Calculated properties

Task: estimate the r²SCAN result for BaCa2WN4 in Pmn21.
Answer: shortest W–N bond length 1.87 Å, shortest Ca–N bond length 2.34 Å and shortest Ba–N bond length 2.63 Å

Task: estimate the r²SCAN+rVV10 result for CaMn8S16 in P-3m1 (remark: metallic, and in good metals electrons carry most of the heat).
Answer: Pugh's ductility index (B/G) 1.62, longitudinal wave velocity 4.92 km s⁻¹, transverse sound velocity 2.86 km s⁻¹, average sound velocity 3.18 km s⁻¹, θD 353 K and minimum phonon thermal conductivity 0.82 W/m-K

Q: What does r²SCAN give for V2RhPt5 in Amm2?
A: The C44 is 108 GPa, the C55 is 63.5 GPa and the C66 is 66.4 GPa.

Task: estimate the r²SCAN+SOC result for La4Ti3O12 in P-1.
Answer: spin-splitting energy ΔE (VB) 0.00 meV, valence-band linear Rashba/Dresselhaus spin-splitting coefficient 0.00 eV Å, spin splitting of the conduction band 0.00 meV and conduction-band spin-splitting coefficient α 0.00 eV Å

Q: What does r²SCAN give for Zr4InSn in P4/mcc?
A: The modulus of rigidity (G) is 61.3 GPa, the elastic modulus (E) is 154 GPa, the Poisson's coefficient ν is 0.25, the density ρ is 7.21 g/cm^3, the incompressibility K is 103 GPa and the universal elastic anisotropy index is 0.38.

Task: estimate the r²SCAN+U result for PuBrCl2 in Cc.
Answer: modulus of the Pu atomic spin moment with SO coupling 4.56 μB and net spin moment with SOC 4.85 μB per formula unit

Task: estimate the r²SCAN result for Cr2AlC MAX phase in P63/mmc (remark: metallic, and in good metals electrons carry most of the heat).
Answer: Pugh's ductility index (B/G) 1.24, longitudinal wave velocity 8.10 km s⁻¹, transverse sound velocity 5.04 km s⁻¹, average sound velocity 5.56 km s⁻¹, θD 738 K and minimum phonon thermal conductivity 2.0 W/m-K
When Cr2AlC (P63/mmc) is measured, the longitudinal speed of sound is 7550 m/s (211 MAX phase), the transverse speed of sound is 4770 m/s (211 MAX phase) and the Debye temperature is 673 K (211 MAX phase, calorimetric).

Q: What does r²SCAN give for YPt3As in I4mm (remark: metallic, and in good metals electrons carry most of the heat)?
A: The Pugh's ductility index (B/G) is 3.31, the longitudinal wave velocity is 4.16 km s⁻¹, the transverse sound velocity is 1.93 km s⁻¹, the average sound velocity is 2.17 km s⁻¹, the θD is 246 K and the minimum phonon thermal conductivity is 0.64 W/m-K.

Q: What does r²SCAN give for YbP2O6 in Cc?
A: The ΔE_hull is 87 meV/atom, the cohesion energy is 5.54 eV per atom, the density ρ is 4.60 g/cm^3 and the ΔEf with SOC is -2.652 eV per atom.

Task: estimate the r²SCAN+U+rVV10 result for Cs2WBr4F2 in C2/m.
Answer: electron effective mass for density of states calculations 13 m₀, effective density of states at the conduction band edge at room temperature 1.2e+21 per cm³, energy distance to the next-lowest conduction band with the same spin orientation 0.99 eV, valence-band hole effective mass 9.3 m₀, mh* (DOS) 7.8 m₀ and hole effective density of states (Nv) at room temperature 5.4e+20 per cm³

Q: What does r²SCAN+rVV10 give for Ba3SnAs4 in Pnma?
A: The barycentre of the filled part of the As 4s band referenced to the valence band edge Ev is -9.93 eV, the As 4p PDOS per atom integrated over occupied states is 4.3 and the barycentre of the filled part of the As 4p band referenced to the valence band edge Ev is -1.82 eV.

Q: What does r²SCAN+U+rVV10 give for C2H18CoN2O12S2 in P-1?
A: The principal EFG component Vzz at the N site is 2.65 ×10²¹ V/m², the electric field gradient asymmetry η at the nitrogen nucleus is 0.33, the absolute value of the nuclear quadrupole coupling constant of nitrogen is 1.31 MHz, the highest N NQR frequency is 1.09 MHz, the principal EFG component Vzz at the Co site is -9.15 ×10²¹ V/m² and the electric field gradient asymmetry η at the cobalt nucleus is 0.86.

Q: What does HSE give for CrN in P63/mmc?
A: The calculated band-gap energy is 2.46 eV.

Q: What does r²SCAN+rVV10 give for C4H14Br4N2Pd in P21/c?
A: The effective hole mass along the crystallographic c axis is 0.63 m₀, the mh* (∥ b) is 0.72 m₀ and the hole effective mass along a* is 26 m₀.

Task: estimate the r²SCAN result for Y5Pd4Au in P4/mmm.
Answer: spectral width of the indefinite-permittivity range 0.00 eV and absorptive part ε2 of the interband dielectric function averaged from 800 to 2500 nm 11

Task: estimate the r²SCAN result for Nd3CuGeS7 in P63.
Answer: C11 124 GPa, C12 40.5 GPa, C13 50.7 GPa, C33 95.6 GPa and C44 37.4 GPa

Q: What does HSE give for C5H12ClN3O2 in P21?
A: The calculated minimum direct band gap is 6.14 eV and the bandgap calculated with spin–orbit coupling (SOC) is 6.08 eV.

Task: estimate the r²SCAN result for SrPt2GaGe in P4/nmm.
Answer: principal EFG component Vzz at the Sr site 1.57 ×10²¹ V/m², electric field gradient asymmetry η at the strontium nucleus 0.00, absolute value of the nuclear quadrupole coupling constant of strontium 11.6 MHz, highest Sr NQR frequency 1.93 MHz, principal EFG component Vzz at the Ga site -2.50 ×10²¹ V/m² and electric field gradient asymmetry η at the gallium nucleus 0.00

Task: estimate the r²SCAN result for AgCu2SbSe4 in I-42m.
Answer: optical absorption per unit volume of a small spherical particle in water between 400 and 700 nm 12 μm²/μm³ and optical absorption per unit volume of a small spherical particle in water between 700 and 1350 nm 7.6 μm²/μm³

Q: What does r²SCAN give for Na9GdSi4S12 in C2?
A: The mean Bader charge on sodium atoms is 0.87 e, the mean Bader charge on gadolinium atoms is 1.98 e, the mean Bader charge on silicon atoms is 2.01 e and the mean Bader charge on sulfur atoms is -1.48 e.

Q: What does r²SCAN give for Sr2Ni4Ga3Ge in P-4m2?
A: The resistivity–mean free path product along the worst axis is 30.0 ×10⁻¹⁶ Ω m².

Task: estimate the r²SCAN+rVV10 shifted to the HSE06 gap result for Na3La2YSe6 in C2/m.
Answer: n(589 nm) at 36° from c 2.41, nb(589 nm) 2.57 and real part of the refractive index at 589 nm with the electric field 48° off the a axis 2.58

Task: estimate the r²SCAN+SOC result for SnP2O7 in P-1.
Answer: spin-splitting energy ΔE (VB) 0.00 meV, valence-band linear Rashba/Dresselhaus spin-splitting coefficient 0.00 eV Å, spin splitting of the conduction band 0.00 meV and conduction-band spin-splitting coefficient α 0.00 eV Å

Task: estimate the r²SCAN result for Co4ZnGa11 in P2/m.
Answer: average atomic basin volume of cobalt from Bader analysis 13.0 Å^3, average atomic basin volume of zinc from Bader analysis 14.3 Å^3 and average atomic basin volume of gallium from Bader analysis 16.1 Å^3

Task: estimate the r²SCAN+U result for TlCoFeF6 in P-1.
Answer: hole effective density of states (Nv) at room temperature 9.4e+20 per cm³, valence-band separation Ev1 − Ev2 within the VBM spin channel 0.05 eV and splitting between the highest spin-up and highest spin-down valence states 0.01 eV

Q: What does r²SCAN give for Hf2ZrTaFe8 in P3m1?
A: The principal EFG component Vzz at the Zr site is 0.80 ×10²¹ V/m², the electric field gradient asymmetry η at the zirconium nucleus is 0.00, the absolute value of the nuclear quadrupole coupling constant of zirconium is 3.40 MHz, the highest Zr NQR frequency is 1.02 MHz, the principal EFG component Vzz at the Ta site is -1.75 ×10²¹ V/m² and the electric field gradient asymmetry η at the tantalum nucleus is 0.00.

Task: estimate the r²SCAN result for ScTi3Mn8 in Cm.
Answer: maximum local spin magnetic moment μ_spin within a sphere 3.17 μB

Task: estimate the r²SCAN+rVV10 result for C12H12CoS in C2.
Answer: energy separation ΔE to the next valence band 0.34 eV

Q: What does r²SCAN give for InNb4S8 in F-43m?
A: The ΔEf is -1.18 eV per atom.

Task: estimate the r²SCAN result for NbMn2Pt3 in P4/mmm.
Answer: ΔEf -0.73 eV per atom

Q: What does r²SCAN give for KLi3B4O8 in R-3?
A: The mean Bader charge on potassium atoms is 0.85 e, the mean Bader charge on lithium atoms is 0.90 e, the mean Bader charge on boron atoms is 2.42 e and the mean Bader charge on oxygen atoms is -1.66 e.

Task: estimate the r²SCAN result for LiYHfS4 in Imma.
Answer: average atomic basin volume of lithium from Bader analysis 4.0 Å^3, average atomic basin volume of yttrium from Bader analysis 14.2 Å^3, average atomic basin volume of hafnium from Bader analysis 12.3 Å^3 and average atomic basin volume of sulfur from Bader analysis 32.5 Å^3